GGA-PBEsol gives W2V5Zr (I4/mmm, no. 139) a bulk modulus K of 203 GPa.
GGA-PBEsol predicts that In3Zr6CAs2 (Cm, no. 8) has a bulk modulus K of 100 GPa.